First-principles data

| formula | symmetry | system | functional | result |
|---|---|---|---|---|
| GeTe₃ | Pmm2 | - | r²SCAN+rVV10 | volume 30 Å³ per atom |
| Rb₂US₄ | I4/mmm | - | r²SCAN+rVV10 | bulk modulus 35 GPa |
| BiIn₃S₆ | P2₁/m | - | G₀W₀@r²SCAN | calculated band gap by G0W0 2.45 eV |
| Ir₂Pd | P3̄m1 | - | r2SCAN | formation energy 0.1 eV per atom |
| SrCeIr₄Ge₄ | P4/mmm | (103) face | r2SCAN | surface energy 1.2 J/m² |
| Tl₃InS₂ | P3m1 | - | r²SCAN+rVV10 | net magnetic moment 0.0 μB per atom |
| Cd₂Zn₂Te₃Se | C2 | (111̄) face | band alignment (HSE06, as a correction to r²SCAN+rVV10) | limiting barrier from silicon by HSE06 0.28 eV; barrier for holes from silicon by HSE06 at the most stable face 0.28 eV; barrier for electrons from silicon by HSE06 at the most stable face 0.35 eV |
| Mg₂Cd₃In₆ | P1̄ | aluminum interstitial defect (Alᵢ) | r2SCAN | voltage for one added Al atom -0.25 V; volume that one added Al atom takes up 34.6 Å³; change of the cell's net moment with one Al atom added 0.00 μB |